Simulation summary

At the ωB97M-V/SMD//B3LYP-D4 level, the intermediate in the aqueous cleavage of the Si-O bond of Si(OSi(OH)3)2(OH)-OSi(OH)3 (a cluster model of SiO2) by HF with H3O⁺ (3 further explicit waters, etchant at 1 mol/L, its parts already together, associative path; at this point: adduct) shows a Si-O Wiberg bond order (bond to the leaving group) of 0.65, a q$_{IAO}$(central Si) of 1.92 e, a leaving-oxygen IAO charge of -1.02 e and a Wiberg bond order (WBO) of the new silicon–fluorine bond of 0.43.

At the ωB97M-V/SMD//B3LYP-D4 level, the second transition state in the aqueous cleavage of the Si-O bond of Si(OH)2(O⁻)-OSiH3 (a cluster model of SiO2 in an alkali) by OH⁻ (3 further explicit waters, etchant at 1 mol/L, associative path; at this point: Si-O breaks) (remark: continuum solvation is poor at so high a charge) shows a Si-O Wiberg bond order (bond to the leaving group) of 0.29, a q$_{IAO}$(central Si) of 1.83 e and a leaving-oxygen IAO charge of -1.09 e.

According to ωB97M-V/SMD//B3LYP-D4, the first transition state of Si-O bond breaking in the wet etching of SiO$_2$ by aqueous HF$_2$⁻ (cluster model Si(OH)F$_2$-OSiH$_3$) (3 further explicit waters, etchant at 1 mol/L, associative path; at this point: Si-F forms) has a Si-O Wiberg bond order (bond to the leaving group) of 0.74, a q$_{IAO}$(central Si) of 2.02 e, a leaving-oxygen IAO charge of -1.02 e and a Si-F WBO (bond being formed) of 0.15.

At the ωB97M-V/SMD//B3LYP-D4 level, the second transition state in the aqueous cleavage of the Si-O bond of Si(OH)2-O in the ring Si(OH)2O(SiH2O) (a cluster model of strained SiO2) by HF with H3O⁺ (3 further explicit waters, etchant at 1 mol/L, its parts already together, associative path; at this point: Si-O breaks and H transfer) shows a Si-O Wiberg bond order (bond to the leaving group) of 0.38, a q$_{IAO}$(central Si) of 1.94 e and a leaving-oxygen IAO charge of -0.92 e.

At the ωB97M-V/SMD//B3LYP-D4 level, the second transition state in the aqueous cleavage of the Si-O bond of Si(C3H7)(OH)2-OSiH3 (a cluster model of a low-k film or a silane's monolayer) by water (3 further explicit waters, in pure water, associative path; at this point: Si-O breaks and 2 H transfers) shows a Si-O Wiberg bond order (bond to the leaving group) of 0.46, a q$_{IAO}$(central Si) of 1.77 e and a leaving-oxygen IAO charge of -1.00 e.

At the ωB97M-V/SMD//B3LYP-D4 level, the first reaction intermediate formed when the HF$_2$⁻ ion cleaves the Si-O bond of Si(OH)$_3$-OSiH$_3$ (a model cluster for SiO$_2$) in aqueous solution (2 further explicit waters, etchant at 1 mol/L, associative path; at this point: adduct) shows a Si-O Wiberg bond order (bond to the leaving group) of 0.66, a q$_{IAO}$(central Si) of 1.91 e, a leaving-oxygen IAO charge of -1.03 e and a Wiberg bond order (WBO) of the new silicon–fluorine bond of 0.46.

According to ωB97M-V/SMD//B3LYP-D4, the second transition state for Si–O bond cleavage by aqueous F⁻ in the SiO$_2$ cluster model Si(OH)F$_2$-OSiH$_3$ (2 further explicit waters, etchant at 1 mol/L, associative path; at this point: Si-O forms) has a Si-O Wiberg bond order (bond to the leaving group) of 0.63, a q$_{IAO}$(central Si) of 1.96 e, a leaving-oxygen IAO charge of -1.03 e and a Si-O WBO (bond being formed) of 0.14.

At the ωB97M-V/SMD//B3LYP-D4 level, the second transition state in the aqueous cleavage of the Si-O bond of SiF3-OSiH3 (a cluster model of SiO2) by HF with H3PO4 (3 further explicit waters, etchant at 1 mol/L, its parts already together, associative path; at this point: Si-O forms) shows a Si-O Wiberg bond order (bond to the leaving group) of 0.61, a q$_{IAO}$(central Si) of 2.03 e, a leaving-oxygen IAO charge of -0.98 e and a Si-O WBO (bond being formed) of 0.07.

At the ωB97M-V/SMD//B3LYP-D4 level, the third intermediate in the aqueous cleavage of the Si-O bond of SiF-O at a corner of the cage Si4O6, whose other corners bear H (a cluster model of SiO2) by H3PO4 (3 further explicit waters, etchant at 1 mol/L, associative path; at this point: adduct) shows a Si-O Wiberg bond order (bond to the leaving group) of 0.40, a q$_{IAO}$(central Si) of 1.87 e and a leaving-oxygen IAO charge of -0.85 e.

At the ωB97M-V/SMD//B3LYP-D4 level, the first transition state for Si-O bond cleavage by HF with H$_3$O⁺ in the SiO$_2$ cluster model Si(OSiH$_3$)$_2$(OCH$_3$)-OSiH$_3$ in water (3 further explicit waters, etchant at 1 mol/L, its parts already together, associative path; at this point: Si-F forms and 3 H transfers) shows a Si-O Wiberg bond order (bond to the leaving group) of 0.77, a q$_{IAO}$(central Si) of 1.92 e, a leaving-oxygen IAO charge of -1.00 e and a Si-F WBO (bond being formed) of 0.16.

According to ωB97M-V/SMD//B3LYP-D4, the second intermediate in the aqueous cleavage of the Si-O bond of Si(OSiH3)(OH)2-OSiH3 (a cluster model of SiO2) by two HF (3 further explicit waters, etchant at 1 mol/L, its parts already together, associative path; at this point: adduct) has a Si-O Wiberg bond order (bond to the leaving group) of 0.41, a q$_{IAO}$(central Si) of 1.93 e, a leaving-oxygen IAO charge of -0.86 e and a Wiberg bond order (WBO) of the new silicon–fluorine bond of 0.52.

At the ωB97M-V/SMD//B3LYP-D4 level, the first transition state in the aqueous cleavage of the Si-O bond of SiF3-OSO2OH (a cluster model of SiO2 in sulfuric acid) by acid hydrolysis with H3O⁺ (3 further explicit waters, etchant at 1 mol/L, associative path; at this point: Si-O forms) shows a Si-O Wiberg bond order (bond to the leaving group) of 0.69, a q$_{IAO}$(central Si) of 2.08 e, a leaving-oxygen IAO charge of -0.95 e and a Si-O WBO (bond being formed) of 0.23.